First-principles data

- Cl on the Cu site at the metastable θ-CuAl₂(001) (Al-terminated)‖WC-type TaN(0001) (N-terminated) coincidence interface, interfacial solute density of one atom per 1.08 nm², 3:15 surface cells in coincidence at 15°, TaN side strained by 0.1% and -3.7%: r2SCAN meta-GGA (remark: not checked against measurements; an idealized interface, with no sites tried inside the TaN; the clean interface may be only metastable; a lower structure may exist; the fracture surfaces are metastable; a lower, rearranged form isn't counted; may depend strongly on the coverage; the conductor would break within itself first) free-surface segregation energy from its most stable form, off the lattice sites beside an empty Cu site, in bulk CuAl2 (negative if bound) (solute on the CuAl2 fracture surface) -3.99 eV